First-principles data

compound  symmetry  method  onset of direct absorption at 1 per μm [eV]  calculated onset above band gap [eV]  onset of direct absorption at 10 per μm [eV]  direct absorption at 589 nm [per μm]  efficiency of an ideal solar cell 0.5 μm thick by direct absorption [%]
rhombohedral LaRb2CsCl6  #146  r2SCAN+rVV10 shifted to the HSE06 gap  6.66  0.13  6.71  0.00  0.0